CoFe2Ge (P4/mmm), neutral Co vacancy (V_Co), 32-atom cell by vdW-DF2 -> D(E) averaged from about 0.4 eV below to about 0.4 eV above EF 1.013 states/eV per atom, spin polarization near EF -42.75 %, total spin magnetic moment of the cell 38.49 μB, largest atomic spin magnetic moment 2.114 μB
SnCu2Te3 (Cm), Au at the Cu position (Au_Cu), 1 in 10 by r2SCAN+SOC -> D(E) averaged from about 0.4 eV below to about 0.4 eV above EF 0.179 states/eV per atom
Cu9LaSr2 (C2/m), neutral Cu vacancy (V_Cu) (site 3 of 3), 36-atom cell by DFT-PBEsol -> D(E) averaged from about 0.4 eV below to about 0.4 eV above EF 0.536 states/eV per atom
Ru2ZrSi2 (I4/mmm), neutral Si vacancy (V_Si), 25-atom cell by hybrid DFT (HSE06) -> D(E) averaged from about 0.4 eV below to about 0.4 eV above EF 0.357 states/eV per atom
AlZn2Y3Mg3 (P31m), neutral antisite Al on the Mg sublattice (Al_Mg), 27-atom cell by hybrid DFT (HSE06) -> D(E) averaged from about 0.4 eV below to about 0.4 eV above EF 0.447 states/eV per atom
Cu4RhNb (F-43m), Hf at the Nb position (Hf_Nb), 1 in 4 by r2SCAN-L -> D(E) averaged from about 0.4 eV below to about 0.4 eV above EF 0.463 states/eV per atom
spinel VMg2O4, Al at the Mg position (Al_Mg), 1 in 8 by DFT (r2SCAN) -> D(E) averaged from about 0.4 eV below to about 0.4 eV above EF 0.247 states/eV per atom, spin polarization near EF 100 %, total spin magnetic moment of the cell 5 μB, largest atomic spin magnetic moment 1.189 μB
fluorite-type platinum dialuminide, Cd at the Al position (Cd_Al), 1 in 16 by BEEF-vdW -> D(E) averaged from about 0.4 eV below to about 0.4 eV above EF 0.394 states/eV per atom